Computed values

DFT-r2SCAN run on ZnCu3Mg2 [P63/mmc], neutral magnesium antisite on the zinc site (MgZn), 36-site supercell finished: electronic DOS in a window of about ±0.4 eV centered on the Fermi energy = 0.327 states/eV per atom
DFT-HSE06 run on NbWMo2Se8 [Cm], neutral Se-on-Mo antisite (site 2 of 2), 24-atom cell finished: electronic DOS in a window of about ±0.4 eV centered on the Fermi energy = 0.296 states/eV per atom
DFT-HSE06 run on Ta2Se [P4/nmm], silver-on-tantalum substitution (AgTa) (13-fold site), substituted fraction x = 1/16 finished: electronic DOS in a window of about ±0.4 eV centered on the Fermi energy = 0.354 states/eV per atom
OFR2 run on BiSr2F2 [I4/mmm], neutral bismuth self-interstitial (Bi_i), 25-site supercell finished: electronic DOS in a window of about ±0.4 eV centered on the Fermi energy = 0.161 states/eV per atom
HISS run on Mg3Pt12Ge [P4/mmm] finished: electronic DOS in a window of about ±0.4 eV centered on the Fermi energy = 0.522 states/eV per atom
mBEEF run on Au2Pd6Pt [C2/m], neutral gold-site vacancy (VAu), 36-site supercell finished: electronic DOS in a window of about ±0.4 eV centered on the Fermi energy = 1.410 states/eV per atom
r²SCAN+SOC run on Cu2PdY3 [P4/mmm] finished: electronic DOS in a window of about ±0.4 eV centered on the Fermi energy = 0.663 states/eV per atom
optB86b-vdW run on Cu3Pt2Mo3 [P-4m2] finished: electronic DOS in a window of about ±0.4 eV centered on the Fermi energy = 0.667 states/eV per atom
DFT-HSE06 run on Ga6HfSc [P4/mmm], neutral gallium-site vacancy (VGa) (next to 8 Ga, 2 Hf and 2 Sc), 32-site supercell (remark: doubtful) finished: electronic DOS in a window of about ±0.4 eV centered on the Fermi energy = 0.268 states/eV per atom
vdW-DF2 run on Nb2TaC2 [R-3m] finished: electronic DOS in a window of about ±0.4 eV centered on the Fermi energy = 0.413 states/eV per atom
r²SCAN-L run on Mo2WNbSi8 [I4/mmm], neutral tungsten antisite on the molybdenum site (WMo), 24-site supercell finished: electronic DOS in a window of about ±0.4 eV centered on the Fermi energy = 0.233 states/eV per atom
DFT-r2SCAN run on PbCoRuO6 [P312], neutral oxygen-site vacancy (VO), 27-site supercell finished: electronic DOS in a window of about ±0.4 eV centered on the Fermi energy = 0.322 states/eV per atom, spin polarization P close to the Fermi level = 48.73 %
MS-B86bl run on Ag3AuZn [Cm] finished: electronic DOS in a window of about ±0.4 eV centered on the Fermi energy = 0.273 states/eV per atom
DFT-r2SCAN run on Sn2AuPd9 [P4/mmm], neutral palladium-site vacancy (VPd) (site 4 of 4), 24-site supercell finished: electronic DOS in a window of about ±0.4 eV centered on the Fermi energy = 0.671 states/eV per atom
DFT-r2SCAN run on Ga2RhSr6 [P31m], neutral gallium-site vacancy (VGa), 27-site supercell finished: electronic DOS in a window of about ±0.4 eV centered on the Fermi energy = 0.701 states/eV per atom
r²SCAN+rVV10 run on WAl7Co8 [I4/mmm], near configuration finished: electronic DOS in a window of about ±0.4 eV centered on the Fermi energy = 0.409 states/eV per atom, spin polarization P close to the Fermi level = 46.01 %, net spin magnetisation per cell = 7.998 μ_B, maximum local spin moment = 0.748 μ_B
vdW-DF3-opt2 run on Pt2YGe2 [P4/nmm] finished: electronic DOS in a window of about ±0.4 eV centered on the Fermi energy = 0.516 states/eV per atom
r²SCAN+rVV10 run on Ni2PtCo3Fe2 [Cmmm] finished: electronic DOS in a window of about ±0.4 eV centered on the Fermi energy = 0.630 states/eV per atom, spin polarization P close to the Fermi level = -56.05 %, maximum local spin moment = 3.122 μ_B
DFT (LDA) run on PbInHf6 [P-6m2] finished: electronic DOS in a window of about ±0.4 eV centered on the Fermi energy = 0.782 states/eV per atom
HISS run on RhIr [R-3m], neutral iridium-site vacancy (VIr), 32-site supercell finished: electronic DOS in a window of about ±0.4 eV centered on the Fermi energy = 0.694 states/eV per atom
DFT-r2SCAN run on Pt2BiSe3 [R-3m] finished: electronic DOS in a window of about ±0.4 eV centered on the Fermi energy = 0.427 states/eV per atom
r²SCAN+rVV10 run on RuNiBaGe2 [I-4m2], neutral germanium antisite on the nickel site (GeNi), 25-site supercell finished: electronic DOS in a window of about ±0.4 eV centered on the Fermi energy = 0.505 states/eV per atom
HSE03 run on SnGa5Ba5 [P-6m2] (remark: doubtful) finished: electronic DOS in a window of about ±0.4 eV centered on the Fermi energy = 0.307 states/eV per atom
DFT-HSE06 run on vanadyl molybdate [P4/n], lutetium-on-molybdenum substitution (Lu_Mo), substituted fraction x = 1/4 (remark: doubtful: the average over energy may be far from the value at the Fermi level itself, and can even change the other way) finished: electronic DOS in a window of about ±0.4 eV centered on the Fermi energy = 0.093 states/eV per atom